Simulation summary

r²SCAN+rVV10 predicts that orthorhombic InS (010) on top of hexagonal WSe2 (0001) has an ideal work of separation of 0.27 J m-2, a shortest film–substrate distance of 3.47 Å and an interface dipole potential of 0.32 eV.